Simulation summary

Compound & Space group & Method & Formation energy from the elements [eV per atom] \\
\hline
Lu₂MgSe₄ & Fd-3m, cubic & r2SCAN+rVV10 & -1.92 \\
Th3Rh & Cmcm & r2SCAN & -0.51 \\
Mn₇Al₁₀Pb₂ & P4/nmm, tetragonal & r2SCAN & -0.23 \\
Ti₂Pt₃Al₈ & P4/mmm, tetragonal & r2SCAN & -0.79 \\